formula, space group, case, theory, remark, result
orthorhombic-phase Hf0.5Zr0.5O2 layer contacted on both sides by tungsten (001), -, W atom (bonded to 14 W at 2.70 to 3.25 Å; 3.1 Å into the electrode from the electrode's outer plane that the polarization points away from) in a stack, r²SCAN, one small model of the interface, ground-state Bader charge of W 0.02 e
Ti2AlN, "P6_3/mmc, no. 194", "tungsten diffusing by the vacancy mechanism, replacing aluminum, with an aluminum-site vacancy as its partner", r²SCAN, -, QTAIM (Bader) net atomic charge of W at the saddle point -2.17 e; magnetic moment of W at the transition state 0.0 Bohr magnetons; transition-state relaxation volume -0.8 Å3; d_min(W-Al) at the TS 2.57 Å; d_min(W-Ti) at the TS 2.57 Å
single W atom on unsupported graphene with a 5-7-7-5 Stone-Wales defect, -, as adsorbed, r2SCAN+rVV10, -, W Bader charge 1.38 e; W magnetic moment (Hirshfeld) 1.26 Bohr magnetons; net spin magnetization 2 Bohr magnetons; nearest-neighbor W–C distance 1.96 Å
bare W(110) slab, -, "surface W atom (bonded to H and 10 W, and to C of the adsorbate; level with the adsorbate-free surface's top heavy atom; one of 4 alike) beside reacted HfCp2Me2 (split into C10H10Hf (on W) and 2 × CH3 (on W)), adsorbed at a surface density of 0.88 × 10¹⁴ per cm²", r2SCAN on r2SCAN+rVV10 geometries, other products may be lower, ground-state Bader charge of W 0.14 e; Bader charge of W with the core hole (hole charge included) -0.46 e